Crystal; Space group; Functional; Remark; Enthalpy of mixing ΔH_mix from the P4/mmm end members CrRh and CrIr [meV per atom]
Cr4Ir3Rh; I4/mmm; HSE06; doubtful: the cell and its end members may not have kept one structure; -6.806